Q: What does rev-vdW-DF2//r2SCAN+rVV10 give for the reaction Mo(cht)(CO)3 → Mo(cht)(CO)2* + CO* (Mo(cht)(CO)3 = tricarbonyl(cycloheptatriene)molybdenum) at a full inhibitor layer of aniline (bound by aniline → C6H6N* + ½ H2; 2.7 per nm²) on clean W(110) (slab cell with a surface area of 1.48 nm²) (remark: not checked against measurements; from a constrained structure, not a true saddle)?
A: The transition-state energy relative to the separated reactants is -0.41 eV and the ΔETS = ETS(with inhibitor) − ETS(without inhibitor), best site on each surface is 4.81 eV.

Task: estimate the transition-state theory on optB88-vdW//r2SCAN+rVV10 result for the reaction Ru(EtCp)* + H2 → RuH(EtCp)* + H* (with that H on an atom that held the fragment) on hydroxylated monoclinic ZrO2(-111), with 4.5 bridging OH per nm², carrying the product of O-H* + Ru(EtCp)(dmpd) → O-Ru(EtCp)* + Hdmpd (1.33 nm² surface unit cell, gas-phase pressure of 10 Pa) (remark: not checked against measurements; a barrierless path may exist; includes a rearrangement of the surface; the adsorbed and transition states count from slightly different forms of the surface; the reference surface relaxed to a lower form; the surface rearranged as it relaxed; with estimated vibrations).
Answer: Arrhenius activation energy of the reaction from the adsorbed state at 250 °C 0.40 eV, log10(k/s⁻¹) from the adsorbed state at 250 °C 8.2 and log10 of the forward turnover frequency in s⁻¹ at 250 °C, neglecting the reverse reaction -1.3